Simulation summary

1. gaseous PH2(CF3), name: (trifluoromethyl)phosphine: binary-encounter-Bethe (BEB) theory on G0W0 levels//ωB97X-D3(BJ) (remark: this method missed its lab check) peak total electron-impact ionization cross section 8.80 Å²
2. H/Si(100)-(2×1) with H-Si-Si-H dimers, etch step F2(g) → F (on a further Si) + F (on the site's neighbour Si), with none of the surface's bonds parted (the first reaction of F2 near the Si-Si back bond of (*Si)2(*SiH)SiH; doped with P; P in place of a subsurface Si, two bonds from the site), in-plane cell area of 1.18 nm²: r2SCAN+rVV10 (remark: for very heavy doping, and the dopant's effect is uncertain by about 0.1 eV; its k-points omit Γ, so the gap may be too wide) calculated gap of the thin slab with its surface states (with the products adsorbed) 0.07 eV
3. amorphous HfO2 with 6.7 OH per nm², etch step *Hf + *OH + HF(g) + NH3(g) → *Hf-F + H2O(g) + NH3(g) (HF turning OH into H2O, with NH3 as the proton's relay), 1.19 nm² cell: RPBE//r2SCAN+rVV10 (remark: not checked against measurements; a better way to the gas may need less; a higher saddle may lie on the way; one patch of a glass that a learned potential made; the saddle covers only a later part of the step) overall barrier (largest rise from any state to a later one, desorption included) 0.93 eV
4. adsorbate-free Cu(100) surface, ordered monolayer of the phosphonic acid C12H24F3O3P (R-PO(OH)2 → RPO3H* + ½ H2, R = 12,12,12-trifluorododecyl), 3.16 molecules/nm², 1 per cell: optB88-vdW on rev-vdW-DF2 geometries (remark: not checked against measurements; noisy by about 0.05 eV) work function of the uncoated surface 4.85 eV
5. bare WC(0001), ending in W, ordered monolayer of the phosphonic acid C4H11O3P (R-PO(OH)2 → RPO3H* + ½ H2, R = butyl), 3.42 molecules/nm², 1 per cell: rev-vdW-DF2 (remark: this kind of calculation missed its lab check; such tilts were far too large) tilt of the tails from the surface normal 52 degrees
6. Ga2O3 (amorphous), O atom (bonded to 3 Ga at 1.84 to 1.98 Å) (the higher in coupling of 2 such), undefected host, quenched structure no. 5: LAK on r2SCAN geometries (remark: such values missed their lab check; a learned potential made the glass) quadrupole coupling C_Q of ¹⁷O 6.47 MHz
7. solid Cr(C13H19)2 (C13H19 has SMILES C=C(C)[CH-]C1=CCC2CC1C2(C)C), molecular crystal structure, sp. gr. P212121, primitive cell containing 8 f.u.: r2SCAN-D4//rev-vdW-DF2 (remark: the same calculation in rev-vdW-DF2 missed its lab check on differences between like compounds) static sublimation energy (no vibrations) 114.4 kJ/mol, sublimation enthalpy at 298 K (estimated as the static energy minus 2RT) 109.4 kJ/mol, D4 dispersion part of the static sublimation energy 88.8 kJ/mol
8. atomic H adsorbed on Rh(211) precovered with 1.7 hfac per nm², 1.78 nm² cell, hfac: hexafluoroacetylacetonate: r2SCAN+rVV10//rev-vdW-DF2 (remark: the same calculation in rev-vdW-DF2 missed its lab check on clean surfaces; the layer has a lower arrangement that the search missed; the search may have missed a lower arrangement of the layer; the slab's lower magnetic state isn't used; the clean surface's cell may differ in width) change in adsorption energy from the clean surface (positive if weaker) 0.03 eV
9. (0001)-oriented beta-Si3N4 with surface concentrations of 6.0 NH2/nm2 and 6.0 NH/nm2, reaction N-H* + Zr(OMe)4 → N-Zr(OMe)3* + MeOH (first ligand exchange), simulation cell of area 1.50 nm²: HSE06-D3(BJ)//r2SCAN+rVV10 (remark: r2SCAN+rVV10 missed its lab check on barriers) activation barrier (from the adsorbed state) 0.77 eV, transition-state energy (relative to the separated reactants) -0.44 eV, reverse barrier (from the adsorbed products) 0.33 eV
10. YAG (Y3Al5O12) [Ia-3d], Br on O's site: r2SCAN with HSE06 band edges (remark: an unsure finite-size correction; the carriers may be the host's own; a charge may not be stable; the host's gap may be too narrow; this method missed its lab check) transition level above valence band (+4/+2) 0.45 eV, transition level below conduction band (+4/+2) 5.80 eV
11. inward diffusion of N at the ferromagnetic Ni(111) surface, 2.1 N atoms/nm², from the lowest-energy site within 2.15 Å below the surface to the lowest-energy site at a depth of 2.15–4.3 Å: rev-vdW-DF2 + harmonic transition-state theory (remark: this method missed its lab check) log10 of the rate constant in s⁻¹ (200 °C) -8.7, log10 of the rate constant in s⁻¹ (300 °C) -5.0, log10 of the rate constant in s⁻¹ (400 °C) -2.3
12. ZrN [Fm-3m], Ir on Zr's site, rich limits set by the pure elements or spontaneous vacancies, ignoring other compounds: optB86b-vdW on r2SCAN geometries (remark: not checked against measurements) solution energy (Zr-rich, Ir from bulk Ir) 5.36 eV, solution energy (N-rich, Ir from bulk Ir) 2.54 eV
13. amorphous InGaZnO_x (In/Ga/Zn molar ratio 2/3/1), O atom (bonded to 2 In and 1 Ga at 1.86 to 2.15 Å), undefected host, quenched structure no. 6: LAK on r2SCAN geometries (remark: such values missed their lab check; a learned potential made the glass) quadrupole coupling C_Q of ¹⁷O 4.33 MHz
14. α-cristobalite SiO2(101) surface with 4.9 single silanol groups per nm², band of the Ru-N stretch of NH bonded to N and Ru (one mode per cell) at the reacting site after the step O-Ru(EtCp)* + N2H4 → O-Ru(NHNH2)* + EtCpH (earlier: Ru(EtCp)(dmpd) binds at O-H and loses dmpd as Hdmpd; dmpd = 2,4-dimethylpentadienyl), simulation cell of 1.6 nm²: GGA-PBEsol (remark: such values missed their lab check in r2SCAN+rVV10; the product may have lower forms; less sure, as it couples to atoms that were held) harmonic wavenumber 527 cm-1
15. OsSi [Pm-3m], unsupported Ø 1.52 nm nanowire with [100] axial orientation, made, 42 atoms/cell, cell formula Os21Si21: RPBE on rescaled r2SCAN geometries (remark: not checked against measurements) excess energy over the bulk crystal (0 K) 0.467 eV/atom, excess energy per nominal surface area (0 K) 2.19 J/m²
16. Nb in place of one Ru atom in the top plane of the Al/Ru-terminated RuAl(110) surface: RPBE on rescaled rev-vdW-DF2 geometries (remark: the same calculation in rev-vdW-DF2 missed its lab check on pure metals) substitution energy (Nb taken from solid Nb, Ru returned to solid Ru) 0.02 eV, segregation energy (from the like site 4.2 Å deep, negative if this site is favored) -0.48 eV
17. amorphous InGaZnO_x (In/Ga/Zn molar ratio 2/1/2), Ga atom (bonded to 4 O; 3.56 Å from the defect) at interstitial H (charge +1; as a hydroxyl; nearest metals Zn at 2.4 Å, In at 2.7 Å, In at 2.7 Å, In at 2.8 Å and Zn at 2.9 Å): LAK on r2SCAN geometries (remark: such values missed their lab check; a learned potential made the glass) quadrupole coupling C_Q of ⁷¹Ga 12.6 MHz
18. HfSiO4 [I41/amd], Si on Hf's site next to interstitial H, charge -1, atom: O with 1 Si at 1.58 Å and 1 Hf at 2.06 Å, 1.8 Å from the defect: r²SCAN Bader charge of O (ground state) -1.46 e, change in the Bader charge of O (from the perfect crystal) 0.02 e
19. atomic Cl on the Si-terminated hexagonal MoSi2(10-11) surface, chlorine in the energetically favored site, area density 1.4 nm⁻²: rev-vdW-DF2 vibrational frequency of Cl in the fixed host (lowest of three modes) 120 cm⁻¹, vibrational frequency of Cl in the fixed host (middle of three modes) 172 cm⁻¹, vibrational frequency of Cl in the fixed host (highest of three modes) 251 cm⁻¹
20. pristine monoclinic WO3(001), ligand transfer O* + Hacac → O-H* + acac*, which hands acac to a top W atom (originally bonded to 5 O), cell area 1.08 nm²: r2SCAN+rVV10 (remark: not checked against measurements; its electronic state is in doubt; other bonds change too) reaction energy (from the separated reactants to the product) 2.41 eV
21. Ni interstitial in a-Y2Si2O7, charge state q = +2, electron chemical potential at midgap, average over the cells' most stable sites: HSE06 on r2SCAN geometries (remark: not checked against measurements; a learned potential made the glass) solution energy (against a free Ni atom) -3.08 eV
22. interstitial O near the interface of Al2O3 on cation-terminated In0.5Ga0.5As(001), 0.7 Å into the In0.5Ga0.5As from interface 2, the lower cation-terminated (001) face of In0.5Ga0.5As against Al2O3, bonded to 1 As + 1 In at charge +2, bonded to 1 Al + 1 Ga + 1 In at charge -2: TASK (remark: one site in one model; the same calculation in HSE06 missed its lab check) effective correlation energy U (charge +1) 0.20 eV
23. a-Al2O3/β-Ga2O3(-201), O atom (bonded to 4 Ga at 1.93 to 2.07 Å; 4.6 Å from the defect's centre; 1.6 Å into the β-Ga2O3 from the interface) at an O vacancy (charge +2; 6.0 Å into the β-Ga2O3 from the interface) in a stack: PBEsol ΔSCF on HSE06 geometries (remark: atoms' shifts narrowly missed their lab check; one small model of the interface; the glass has partly ordered) core-level O 1s binding-energy shift (relative to the mean line inside the β-Ga2O3 without the defect) 0.56 eV, initial-state part of the O 1s shift (relative to the mean line inside the β-Ga2O3 without the defect) 0.54 eV, final-state (screening) part of the O 1s shift (relative to the mean line inside the β-Ga2O3 without the defect) 0.02 eV
24. shorted thin-film capacitor of wurtzite-structured Al0.67Sc0.33N(0001) with Ti-terminated TiN(111) as top and bottom electrodes, 8 cation planes thick, ordered alloy with zigzag chains of the rarer cation, rock-salt TiN strained to fit the film, single domain, with 1/3 F added for each outermost cation at its top interface, polarized toward the top interface, planes counted from the interface that the polarization points away from: r2SCAN+rVV10 (remark: not checked against measurements; the electrode is strained by up to 5.6%) mean cation Bader charge in cation plane 1 2.14 e, mean cation Bader charge in cation plane 2 2.23 e, mean cation Bader charge in cation plane 3 2.23 e, mean cation Bader charge in cation plane 4 2.23 e, mean cation Bader charge in cation plane 5 2.22 e, mean cation Bader charge in cation plane 6 2.22 e
25. Ta at the Σ17 (530)[001] symmetric tilt grain boundary in bcc Mo, substituting for Mo, 1.15 solute atoms per nm²: r2SCAN + Landauer transport (remark: this method missed its lab check on pure metals' clean boundaries; may not be converged) specific resistance added to the clean boundary's 0.022 fΩ m², specific resistance 0.883 fΩ m², mean electron reflection probability 51.4 %, Landauer conductance per area 0.5820 ×10¹⁵ S/m²
26. zinc-blende GaP [F-43m], Mg on Ga's site next to interstitial H, charge -1, spin 1/2, about Cs symmetry, nucleus: Ga with 4 P at 2.34 to 2.37 Å and 1 H at 2.61 Å, 3.88 Å from the atom with the most spin, mean of 2 alike: HSE06 (remark: this charge is never the stable one; the isotropic part lacks core polarization) isotropic ⁶⁹Ga hyperfine coupling a 141 MHz, axial ⁶⁹Ga hyperfine coupling b (A∥ = a + 2b) 1.67 MHz
27. MgO, hydrogen interstitial, N↑ − N↓ equivalent to 0 μB at q = +1 and 1 μB at q = 0: HISS + one-dimensional multiphonon theory with HSE06 coupling (remark: one charge is never the lowest (negative U); one vibration describes it poorly; from an extrapolated curve; other routes probably dominate; such values missed their lab check badly, and real capture can be far faster) direct multiphonon capture cross-section at 300 K (electron capture at charge +1) 8.3e-18 cm²
28. NiSi(010) (Pnma, b < a and b < c) with 0.9 N atoms per nm² adsorbed on the clean surface, cell area 1.13 nm²: r2SCAN+rVV10 (remark: a rebuilt layer, which a real surface needn't reach; the starting surface has a lower form) mean Bader charge (added N bonded to 2 Ni and 2 Si) -2.01 e, mean N-Ni bond length (added N bonded to 2 Ni and 2 Si) 2.113 Å, mean N-Si bond length (added N bonded to 2 Ni and 2 Si) 1.738 Å
29. H interstitial close to the Ge(111)/GeO2 interface, 1.2 Å into the amorphous GeO2 from interface 1, bonded to 1 O at charge +1, bonded to 1 O at charge -1, Fermi level at the VBM of Ge, against H2 molecules: HISS (remark: one site in one model; the H stays a proton, with its electrons on the stack's own atoms; not checked against measurements) formation energy (charge 0) 0.55 eV, formation energy (charge -1) 1.29 eV
30. a single Co adatom on TiN(111), with a full layer of NH in the places of the next N: rev-vdW-DF2 (remark: the same calculation in r2SCAN+rVV10 missed its lab check on barriers; the adatom is metastable, as it's lower once it enters or rearranges the surface; it may sink or react before it hops; it has partly or wholly broken a bond of the surface; an idealized termination) hopping diffusion barrier in the easiest direction 0.627 eV
31. asymmetric 37° grain boundary (-3 1 5)/(7 -3 -8) in L10 TiAl: r2SCAN + Landauer transport (remark: this method missed its lab check on pure metals' clean boundaries; without spin, though a magnetic state lies lower; its magnetic state is unsure) specific resistance 1.70 fΩ m², mean electron reflection probability (incident from the (-3 1 5) grain) 57.8 %, mean electron reflection probability (incident from the (7 -3 -8) grain) 59.3 %, Landauer conductance per area 0.3440 ×10¹⁵ S/m²
32. TiC [Fm-3m], palladium substituting for carbon: r²SCAN Bader charge of Pd -0.90 e, magnetic moment of Pd 0 μB, relaxation volume 14.6 Å³, shortest Pd-Ti distance 2.39 Å, shortest Pd-C distance 3.07 Å